Simulation summary

## Ga<sub>5</sub>N<sub>3</sub>P<sub>2</sub> in R3m, Eu<sub>Ga</sub> (site 3 of 5), 1 in every 15 substituted
HSE06 results
net spin moment of the cell: 6.07 μB
largest spin moment on one atom: 6.256 μB

## monoclinic Ru<sub>4</sub>IrRhCo<sub>8</sub> intermetallic in Pm, #6
PBEsol results
net magnetic moment: 0.81 μB per atom

## brownmillerite-type dicalcium aluminate, Sb<sub>Ca</sub>, 1 in every 8 substituted
WC results
remark: doubtful: it includes the strain energy of another functional's geometry
substitution energy: 6.70 eV

## MoPt<sub>2</sub>Se<sub>8</sub>V in P2
r2SCAN results
remark: doubtful: it includes the strain energy of another functional's geometry
formation energy: -0.53 eV per atom

## In2Al2P3As in P3m1, (11-20) surface, 8.1 Å film
HSE06 results
electron affinity: 3.46 eV

## O<sub>11</sub>SrTa<sub>4</sub> in P6<sub>3</sub>22, Sb<sub>Ta</sub> (site 1 of 2), 1 in every 8 substituted
HSE06 results
calculated widest gap near the Fermi level: 5.149 eV
calculated gap between filled and empty levels: 5.149 eV

## Al<sub>3</sub>CuFe<sub>2</sub>, thin film exposing the (110) face, ≈8 Å thick, Cu → Au substitution at the outermost Cu sites
HSE12s results
remark: doubtful: the run may have ended in a false, metastable or unconverged electronic or spin state
work function: 4.57 eV

## BeCdO<sub>2</sub>(110) slab in I-42d, 4.9 Å thick film
HSE06 results
mean distance to the nearest neighbour: 1.689 Å
distance between the film's outermost nuclei: 3.729 Å
shortest distance between two atoms: 1.530 Å

## Co<sub>3</sub>Fe<sub>4</sub> in R-3m
PBEsol results
elastic constant C13: 117.6 GPa
elastic constant C33: 423.9 GPa
elastic constant C44: 94.45 GPa
largest spin moment on one atom: 2.719 μB
Poisson's ratio (Hill average): 0.288
longitudinal speed of sound in a polycrystal: 6.514 km/s

## AlInPd<sub>6</sub> in Fm-3m
HSE06 results
calculated band gap: 0.00 eV

## Y5Ge3O in P63/mcm, Lu substituting for Y (8-fold site), 1 in 20
PBEsol results
density of states within about 0.4 eV of the Fermi level: 0.404 states/eV per atom

## GaSnTi<sub>4</sub>(11-20) slab in P-6m2, 6.9 Å thick film
rev-vdW-DF2 results
remark: doubtful: it includes the strain energy of another functional's geometry
surface energy: 1.70 J/m²

## Ag<sub>3</sub>Pd<sub>4</sub>Pt in Pm
r2SCAN results
volume: 15.7 Å³ per atom

## LaAgZn2 in Fm-3m, neutral La vacancy, 32-atom cell, from the pure elements
PBEsol results
remark: doubtful
formation energy: 1.03 eV

## GeMoSi<sub>3</sub>W(010) slab in Cmcm, 11.9 Å thick film
HISS results
remark: doubtful: it includes the strain energy of another functional's geometry
surface energy: 2.59 J/m²

## GaIn<sub>2</sub>Se<sub>3</sub> in C2/m, V<sub>In</sub><sup>0</sup> (next to 1 In and 3 Se), cell size N<sub>atoms</sub> = 36
r²SCAN+D3(BJ)-ATM results
net spin moment of the cell: 1 μB
largest spin moment on one atom: 0.421 μB